DFT results

We ran r²SCAN+SOC on a neutral Al vacancy in ThAl4C4 (I4/m) (27-atom cell, from the pure elements) (remark: doubtful: it includes the strain energy of another functional's geometry) and found that its formation energy E_f is 6.21 eV.
We ran PET-MAD-S 1.6 (machine-learned potential) on a neutral Y vacancy in YNbSi4 (Amm2) (30-atom cell, from the pure elements) and found that its formation energy E_f is 3.81 eV.
When a neutral N monovacancy (VN) (next to 6 Ti) in CHf2N3Ti2 (No. 166) (pure-element reservoirs, 32-atom supercell) is calculated with PBE, the formation energy E_f is 2.63 eV.
We ran PBEsol on a neutral Y vacancy in LaYAl2O6 (R32) (40-atom cell, from the pure elements) and found that its formation energy E_f is 12.14 eV.
When a neutral Se monovacancy (VSe) (site 1 of 2) in SSeZn2 (No. 160) (pure-element reservoirs, 32-atom supercell) is calculated with r2SCAN, the formation energy E_f is 3.82 eV.
We ran r2SCAN on a neutral Mo monovacancy (VMo) (site 1 of 2) in Mo2P4TaW (No. 38) (pure-element reservoirs, 24-atom supercell) (remark: doubtful: it includes the strain energy of another functional's geometry) and found that its formation energy E_f is 2.02 eV.
When a neutral Se vacancy in trigonal Se (P3221) (27-atom cell, from the pure elements) is calculated with PBEsol (remark: doubtful), the formation energy E_f is 1.23 eV.
We ran PBE on a neutral Ga-on-P antisite (next to 3 B and 1 Ga) in GaBP2 (R3m) (under +1.6% of biaxial strain in the (0001) plane ({111} on the underlying cubic axes), 28-atom cell, from the pure elements) and found that its formation energy E_f is 1.62 eV.
When a neutral Nb-on-Ta antisite (site 1 of 2) in TaNbN2 (Pmm2) (24-atom cell, from the pure elements) is calculated with PET-OMAD-S (machine-learned potential), the formation energy E_f is 0.02 eV.
When a neutral S-on-W antisite in a sheet of WS2 (36-atom cell, W-rich) is calculated with PBE, the formation energy E_f is 7.23 eV.
We ran PET-OMat-S (machine-learned potential) on a neutral Cr monovacancy (VCr) in AlCCrMo (No. 186) (pure-element reservoirs, 32-atom supercell) and found that its formation energy E_f is 1.53 eV.
We ran PBEsol on a neutral Ga monovacancy (VGa) (site 1 of 5) in AlAs6Ga5 (No. 6) (pure-element reservoirs, 24-atom supercell) (remark: doubtful) and found that its formation energy E_f is 3.16 eV.
When a neutral Ta monovacancy (VTa) in Si2TaTi (No. 65) (pure-element reservoirs, 32-atom supercell) is calculated with PBE, the formation energy E_f is 1.64 eV.
When neutral Cu in an interstitial position (Cu_i) in Al4GaInN6 (No. 8) (pure-element reservoirs, 36-atom supercell) is calculated with MACE-MPA-0 (machine-learned potential), the formation energy E_f is 4.06 eV.
We ran r2SCAN on a neutral W vacancy in W2C (Pbcn) (24-atom cell, W-rich) (remark: doubtful: it includes the strain energy of another functional's geometry) and found that its formation energy E_f is 1.48 eV.
We ran PBEsol on neutral Cu in an interstitial position (Cu_i) in Mg3O4Zn (No. 25) (+0.75% equibiaxial strain in (010) ∥ {0001}_hex, supercell size: 32 atoms, pure elemental reservoirs) and found that its formation energy E_f is 4.25 eV.